Computed values

(331)-oriented Heusler Ni2MnSn surface | r2SCAN meta-GGA | work function 4.24 eV
Mn-Ga-Al compound MnGaAl (P4/nmm), (001) surface plane | r2SCAN meta-GGA (remark: on (001), C next to Al, H to Ga) | dissociative chemisorption energy of CH4 with fragments on neighbouring sites at the r²SCAN level -0.07 eV
Cd2TiO4 (Pbam) | the RPA on formation and cohesion (on r2SCAN's orbitals) | RPA cohesive energy 4.43 eV per atom
niobium chromium silicide (NbCrSi) (P-62m), (21-31) surface plane | r2SCAN meta-GGA | surface energy σ 2.40 J m-2